Computed values

1. tetragonal Zn2GeSiAs4 (I-4): HSE computed min. direct gap 1.52 eV
2. Be2Si2AsP3 (C2): HSE computed min. direct gap 1.76 eV, computed Eg^SOC 1.61 eV, ρ 2.94 g/cm³, energy above the lowest-energy combination of other phases 5 meV/atom